Q: What does DFT-r2SCAN give for N on C's site next to a vacancy of C in C (Fd-3m) (charge -2, nearly C3v symmetry, atom: the defect's N, with 3 C as neighbours)?
A: The largest wavenumber from the one-atom partial Hessian (rest of the lattice frozen) is 945 cm-1, the second-highest vibrational wavenumber from the single-atom partial Hessian (all other atoms frozen) is 941 cm-1 and the Einstein wavenumber along the softest principal axis (all other atoms fixed) is 658 cm-1.

Q: What does HSE06 on r²SCAN geometries give for an In atom (bonded to 6 O at 2.04 to 2.63 Å) in amorphous InGaZnO_x (In/Ga/Zn molar ratio 2/3/1) (defect-free, quenched sample 4) (remark: such values missed their lab check, which had only other elements; a learned potential made the glass)?
A: The nuclear quadrupole interaction constant C_Q(¹¹⁵In) is -246 MHz.

Q: What does transition-state theory on HSE06-D3(BJ)//r²SCAN+rVV10 with a CCSD(T) cluster correction give for the etch step (*O)3Si(OH) + H2O(g) → (*O)2Si(OH)2 + *OH (H2O breaking the Si-O back bond) on α-quartz SiO2(10-10) with 7.6 vicinal silanols per nm² (1.31 nm² cell) (remark: r2SCAN+rVV10 missed its lab check on barriers)?
A: The log₁₀[r(1 Torr, 25 °C)/s⁻¹] for reaction from the gas phase (r per free site) is -25.7, the log₁₀[r(1 Torr, 250 °C)/s⁻¹] for reaction from the gas phase (r per free site) is -13.9, the log₁₀[r(1 Torr, 600 °C)/s⁻¹] for reaction from the gas phase (r per free site) is -7.5, the log10 of the elementary-step rate constant in s⁻¹ from the adsorbed state at T = 25 °C is -24.2, the log10 of the elementary-step rate constant in s⁻¹ from the adsorbed state at T = 250 °C is -8.6 and the log10 of the elementary-step rate constant in s⁻¹ from the adsorbed state at T = 600 °C is -0.2.

Task: estimate the DFT-r2SCAN result for Re on Mo's site in MoC (P-6m2).
Answer: q_Bader(Re) 1.08 e, Re magnetic moment 0 μ_B, V_rel -1.0 Å3, minimum Re-C distance 2.17 angstrom and minimum Re-Mo distance 2.82 angstrom

Task: estimate the r²SCAN-D4/SMD//B3LYP-D4 result for aqueous Si-N acid hydrolysis of Si(OH)3-NHSi(NH2)3 (SiN cluster model) with H3O⁺ (3 further explicit waters, etchant at 1 mol/L, associative path) (remark: this method missed its lab check).
Answer: G_rel of the product complex (25 °C, reference: infinitely separated reactants) -58.9 kJ/mol

Q: What does harmonic transition-state theory on r²SCAN+rVV10//rev-vdW-DF2 give for the reaction MoO2(acac)2* → MoO2(CH3C(O)CHC(CH2)O)(acac)* + H* on Mo(321) precovered with 5.4 CO per nm² (1.67 nm² cell, acac: acetylacetonate) (remark: the same calculation in rev-vdW-DF2 missed its lab check on clean surfaces' barriers; the surface itself rearranges; the layer rearranges into a higher form than its reference, and a lower one may exist; may be too fast, as any rise to the separated fragments isn't counted)?
A: The log10(kf/s⁻¹) at 200 °C is 2.6, the log10(kf/s⁻¹) at 300 °C is 4.4, the log10(kf/s⁻¹) at 400 °C is 5.7 and the common logarithm of the reaction probability per surface collision from the gas phase at 300 °C, layer blocking not included is 0.0.

Q: What does DFT-r2SCAN give for an extra Sr atom in organosilicate glass (SiCOH) with one methyl group to three Si (charge +1, mean over cells' lowest sites) (remark: this method missed its lab check; the glass is a bond-switching model)?
A: The shortest Sr–X distance (X = any atom) is 2.32 angstrom.

Q: What does harmonic transition-state theory on optB88-vdW//rev-vdW-DF2 give for the reaction Rh(CH2CHCHCH2)(Cp)* → Rh(cyclo[CCHCHCHCH])(CH2CHCHCH2)* + H* on Rh(211) precovered with 7.9 O per nm² (1.78 nm² cell) (remark: the same calculation in rev-vdW-DF2 missed its lab check on clean surfaces' barriers; the surface itself rearranges; the layer rearranges into a higher form than its reference, and a lower one may exist; may be too fast, as any rise to the separated fragments isn't counted)?
A: The log10(kf/s⁻¹) at 200 °C is 5.0, the log10(kf/s⁻¹) at 300 °C is 6.5, the log10(kf/s⁻¹) at 400 °C is 7.5 and the common logarithm of the reaction probability per surface collision from the gas phase at 300 °C, layer blocking not included is 0.0.

Task: estimate the RPBE result for Si2Zr (No. 63) (C49 structure, axes c < a < b, in shear on (100) along [001], other stresses relaxed).
Answer: Cauchy shear stress at 1.4% shear strain 1.64 GPa, Cauchy shear stress at 3.5% shear strain 4.05 GPa, Cauchy shear stress at 7% shear strain 7.84 GPa and Cauchy shear stress at 10.5% shear strain 11.1 GPa

Task: estimate the TASK result for an O vacancy with added S near the interface of amorphous HfO2 on amorphous In3GaZn2O8 (0.5 Å into the amorphous In3GaZn2O8 from interface 1) (remark: one site in one model; the glass itself may hold the carrier; includes a wider rearrangement of the stack; the same calculation in HSE06 missed its lab check).
Answer: Et − Ev (+6/0), a-In3GaZn2O8 0.67 eV

Task: estimate the RPBE ΔSCF on r²SCAN+rVV10 geometries result for a surface Ru atom (bonded to 9 Ru, and to N of the adsorbate; 1.1 Å below the adsorbate-free surface's top heavy atom) beside reacted SiH2(NHtBu)2 (split into C8H20N2Si (on O and Ru) and 2 × H (on Ru)) on Ru(0001), with a quarter layer of O in hcp hollows (2×2) (coverage 0.57 per nm²) (remark: its lab check passed, but had no case like this; other products may be lower).
Answer: Ru 3d5/2 binding energy (referenced to the Fermi level, calibrated to one measured line) 279.90 eV and Ru 3d5/2 BE shift from the substrate signal -0.09 eV

Task: estimate the optB86b-vdW result for a bilayer of boron phosphide on WSSe (S-W-Se from the bottom) midway between AbA Bc and AbA Ca stacking (sites lettered from the bottom, anions in capitals, strained to a common lattice) (remark: not checked against measurements).
Answer: dipole potential step (upper vacuum relative to lower vacuum) 818.0 mV